{"formula": "a-In-Ga-O (cation ratio In:Ga = 1:5)", "case": "Ga atom (neighbours O at 1.82, 1.86, 1.87 and 1.93 Å; nearest metal Ga at 2.88 Å; 2.46 Å from the defect) at interstitial H (charge +1; as a hydroxyl; nearest metals Ga at 2.5 Å, In at 2.6 Å, Ga at 2.6 Å, Ga at 2.7 Å and In at 2.8 Å)", "xc": "LAK on r2SCAN geometries", "remark": "such values missed their lab check; a learned potential made the glass", "gallium-71 quadrupolar coupling C_Q [MHz]": 22.5, "electric-field-gradient (EFG) asymmetry η": 0.11}
{"formula": "Ru at a Σ = 13 (320)[001] symmetric tilt GB in face-centred cubic Cu", "case": "most stable site, one solute atom per 0.69 nm²", "xc": "r²SCAN", "nearest Cu neighbor distance of the Ru solute [angstrom]": 2.66, "Q_Bader(Ru solute) [e]": -0.15, "atomic magnetic moment of the Ru solute, Hirshfeld partitioning [μB]": 0.80, "Voronoi volume of the Ru solute [Å3]": 13.6}
{"formula": "a-InGaZnO4 terminated by OH at an areal density of 6.9 nm⁻²", "case": "band of the bend of OH bonded to Al and In (the lower in wavenumber of 2 such; 2 modes per cell) at the reacting site after the step O-H* + AlMe3 → O-AlMe2* + CH4, 1.2 nm² cell", "xc": "GGA-PBEsol", "remark": "not checked against measurements; one small patch, and a learned potential made the glass; the product may have lower forms; less sure, as it couples to atoms that were held; rough, from few k-points", "IR intensity per cell summed over both in-plane directions [km/mol]": 56}
{"formula": "B on Si's site near the interface of pseudomorphic Si0.75Ge0.25 on Si(001)", "case": "2.1 Å into the Si0.75Ge0.25 from interface 1, at a site bonded to 4 Si", "xc": "r²SCAN", "remark": "one site in one model; shallow levels aren't counted", "sole stable charge state within the Si0.75Ge0.25 band gap [e]": -1}
{"formula": "the reaction CCCCC* → CCC* + C2* on Al/Cu-terminated θ-CuAl2(101)", "xc": "RPBE//rev-vdW-DF2", "remark": "not checked against measurements; the surface itself rearranges", "reaction energy with each species adsorbed separately [eV]": 0.67}
{"formula": "polar o-Hf0.5Zr0.5O2 co-doped with cation-site Gd (12.5%) and anion-site F (6.25%)", "case": "stress-free, one quasi-random Hf14Zr14Gd4O60F4 cell, single domain, axis 1 the long one and 3 along the polarization as counted from fluorite", "xc": "r²SCAN", "remark": "not checked against measurements", "elastic stiffness constant C44 [GPa]": 83, "elastic stiffness constant C55 [GPa]": 78, "elastic stiffness constant C66 [GPa]": 111}
{"formula": "association complex formed by InF3 and SiCl4 in the gas phase before they exchange ligands to yield InClF2 and SiCl3F", "case": "singlet", "xc": "r2SCAN-D4//ωB97X-D3(BJ)", "remark": "not checked against measurements", "ΔH_298 with respect to the isolated reactants [kJ/mol]": -40.9}
{"formula": "bare monoclinic-phase HfO2 (-111) substrate", "case": "I atom (in I3Ti; bonded to Ti) of reacted TiI4 (split into I3Ti (on Hf and O) and I (on Hf)), coverage 0.76 per nm²", "xc": "PBEsol ΔSCF on r2SCAN+rVV10 geometries", "remark": "its lab check passed, but had no case like this; other products may be lower", "I 3d5/2 binding energy (referenced to the vacuum level of the adsorbate-free surface, calibrated to one measured line) [eV]": 624.20}
{"formula": "the reaction CHOH* → CH* + OH* on Sc/Si-terminated ScSi(010) (axes c < a < b)", "xc": "rev-vdW-DF2", "remark": "not checked against measurements", "reaction energy with each species adsorbed separately [eV]": -2.11}
{"formula": "zinc-blende GaAs", "sg": "F-43m", "case": "Ga on As's site next to N on As's site, charge -1, spin 1/2, about C1 symmetry, nucleus: N with 4 Ga at 2.03 to 2.07 Å, part of the defect, 3.96 Å from the atom with the most spin", "xc": "HSE06", "isotropic hyperfine parameter A_iso of ¹⁴N [MHz]": -1.11, "¹⁴N anisotropic hyperfine constant b (A∥ = a + 2b) [MHz]": -0.15, "¹⁴N quadrupole coupling constant e²qQ/h [MHz]": -0.58, "EFG asymmetry (V_xx − V_yy)/V_zz": 0.34, "spin density integrated over the atom's Voronoi cell [electrons]": -0.002, "site-projected net spin of p character (PAW sphere) [electrons]": -0.001}
{"formula": "amorphous In-Ga-Zn oxide (In:Ga:Zn = 2:1:3)", "case": "In atom (bonded to 6 O; 3.72 Å from the defect) at an O vacancy (charge +2; the missing O was bonded to 2 In and 2 Zn; nearest metals Zn at 1.8 Å, In at 2.6 Å, Zn at 2.6 Å, In at 2.7 Å and In at 3.4 Å)", "xc": "HSE06 on r2SCAN geometries", "remark": "such values missed their lab check, which had only other elements; a learned potential made the glass; includes a lasting rearrangement of the glass", "¹¹⁵In NMR quadrupolar coupling parameter C_Q [MHz]": -263}
{"formula": "MoCl5 on the (321) surface of molybdenum precovered with 10.8 NH species per nm²", "case": "1.11 nm² cell", "xc": "RPBE//rev-vdW-DF2", "remark": "the same calculation in rev-vdW-DF2 missed its lab check on clean surfaces; the layer rearranges into a higher form than its reference, and a lower one may exist; an adsorbed state may be short-lived; it may split as it lands", "adsorption energy relative to that on the clean surface (positive = destabilized) [eV]": 3.55}